DFT results

## K6MnCl8 (potassium manganese chloride) (Fm-3m)
HSE06 hybrid DFT results
largest local spin magnetic moment μ_spin: 4.511 μ_B

## In2GaAlO6 (indium gallium aluminum oxide) (R3), Cd_{In} (site 2 of 2), 1-in-8 replacement
GGA-PBEsol results
largest local spin magnetic moment μ_spin: 0.093 μ_B

## RbCuBr3 (rubidium copper bromide) (Pbcn), (010) facet, 18.3 Å thick layer
r2SCAN meta-GGA results
remark: not the ground state
largest local spin magnetic moment μ_spin: 0.503 μ_B

## antifluorite lithium sulfide, neutral H_{i}, 48-atom supercell
rSCAN results
remark: doubtful: differences from other cells or methods may come from unequal k-meshes, smearings or other settings
largest local spin magnetic moment μ_spin: 0.215 μ_B

## CdI2-type manganese(II) iodide, nanosheet, layer count 1
DFT-LDA results
remark: not the ground state
largest local spin magnetic moment μ_spin: 4.218 μ_B

## CrBr3 (R-3), sheet, 2 layers
TPSS results
largest local spin magnetic moment μ_spin: 2.936 μ_B

## B2 potassium iodide, Te_{I}, 1-in-16 replacement
GGA-PBEsol results
remark: doubtful
largest local spin magnetic moment μ_spin: 0.546 μ_B

## H4MnO2Cl2 (C2/m)
HSE06 hybrid DFT results
largest local spin magnetic moment μ_spin: 4.604 μ_B

## GeCrTe3 (R-3), nanosheet, layer count 1
HSE06 hybrid DFT results
largest local spin magnetic moment μ_spin: 3.400 μ_B

## Li2ReCl6 (lithium rhenium chloride) (R-3), nanosheet, layer count 1
HSE06@PBE results
largest local spin magnetic moment μ_spin: 2.206 μ_B

## Ru3HgC (ruthenium mercury carbide) (R-3m)
RPBE results
largest local spin magnetic moment μ_spin: 0.179 μ_B

## LiC (Immm), neutral Li vacancy, under -1% of biaxial strain in the (001) plane, 64-atom cell
GGA-PBE results
largest local spin magnetic moment μ_spin: 0.036 μ_B

## tungsten dinitride (Fd-3m), C_{N}, 1-in-16 replacement
GGA-PBE results
largest local spin magnetic moment μ_spin: 0.243 μ_B

## TiVO4 (titanium vanadium oxide) (Cmmm)
HSE06 hybrid DFT results
largest local spin magnetic moment μ_spin: 0.770 μ_B

## VNbTiHfO8 (Pm)
DFT-LDA results
largest local spin magnetic moment μ_spin: 1.520 μ_B

## HfTi2VO8 (Cm)
mBJ results
largest local spin magnetic moment μ_spin: 0.900 μ_B

## Cs2MnF6 (Fm-3m)
GGA-PBEsol results
largest local spin magnetic moment μ_spin: 2.690 μ_B

## Mo4GaS8 (F-43m)
r2SCAN meta-GGA results
largest local spin magnetic moment μ_spin: 0.167 μ_B

## HfVO4 (hafnium vanadium oxide) (P2_1/c), (001) facet, 5.1 Å thick layer
r2SCAN meta-GGA results
largest local spin magnetic moment μ_spin: 0.688 μ_B

## alpha-bismuth ferrite, neutral V_{Fe}, 30-atom supercell
r2SCAN meta-GGA results
largest local spin magnetic moment μ_spin: 3.748 μ_B

## Rh-Cu compound RhCu (P-6m2), (11-20) facet, 4.0 Å thick layer
GGA-PBEsol results
remark: doubtful
largest local spin magnetic moment μ_spin: 0.000 μ_B

## iron(III) tantalate (Cmcm)
PBE+U results
largest local spin magnetic moment μ_spin: 4.242 μ_B
experiment: FeTaO4 (P42/mnm): ordered moment 2.96 μB (for Fe, 77 K)

## InAl5N6 (indium aluminum nitride) (Cm), neutral V_{Al} (site 5 of 5), 36-atom supercell
GGA-PBE results
remark: doubtful
largest local spin magnetic moment μ_spin: 0.427 μ_B

## cadmium chromium selenide (I4_1/amd)
GGA-PBEsol results
largest local spin magnetic moment μ_spin: 2.951 μ_B